{"formula": "SiO2 in contact with 4H-SiC (0001)", "xc": "r2SCAN with dielectric-dependent hybrid r2SCAN band edges", "remark": "a learned potential made the glass; doubtful; this method failed its lab check", "CBM of SiO2 above the VBM of 4H-SiC [eV]": 6.21}